DFT results

- Pb3TaS2 [P-6m2]: linear response in PBEsol electron-phonon coupling strength 1.22
- KLaO$_{2}$ [R$\bar{3}$m]: HSE06 calculated minimum direct band gap 5.24 eV, crystal density 4.69 g/cm³, decomposition energy ΔE$_{d}$ (compound minus competing phases) -101 meV atom⁻¹ [experiment: density 4.72 g/cm³ (α-NaFeO2 type, X-ray density)]
- MnFeO3 [Cc]: r²SCAN+U crystal density 5.17 g/cm³, decomposition energy ΔE$_{d}$ (compound minus competing phases) 30 meV atom⁻¹ [experiment: MnFeO3 (bixbyite, Ia-3): density 5.032 g/cm³ (X-ray)]
- La$_{2}$ZnSi$_{3}$ [P6/mmm]: PBE formation enthalpy -0.69 eV per atom
- Zr$_{3}$Co$_{4}$Sn [I4/mmm]: r²SCAN crystal density 8.10 g/cm³, E$_{coh}$ 5.24 eV per atom, N(E$_{F}$) 0.347 per eV per atom
- orthorhombic SbAsCl2F6 [Pmmn, #59]: r²SCAN+D4 static dielectric constant κ 15.1
- Rb2P2S6 [Immm]: r²SCAN+rVV10 crystal density 2.65 g/cm³, decomposition energy ΔE$_{d}$ (compound minus competing phases) -62 meV atom⁻¹, E$_{coh}$ 3.54 eV per atom
- Ba2MnReO6 [Fm-3m]: r²SCAN+U rigidity modulus 63 GPa, elastic modulus 163 GPa